{"formula": "SnGeSb₄Se₈", "case": "two-dimensional crystal", "xc": "HSE", "electron affinity [eV]": 4.67}
{"formula": "(112̄0) CdZn₃O₄ surface", "sg": "P3m1, no. 156", "case": "t_film = 4.9 Å", "xc": "HSEsol", "electron affinity [eV]": 4.20}
{"formula": "(112̄0) Y₃AlN₄ surface", "sg": "R3̄m, no. 166", "case": "t_film = 5.0 Å", "xc": "GGA-PBEsol", "electron affinity [eV]": 2.90}
{"formula": "CdZnS2", "sg": "P3m1", "case": "(11-20) surface, 3.9 Å film", "xc": "r²SCAN", "electron affinity [eV]": 3.41}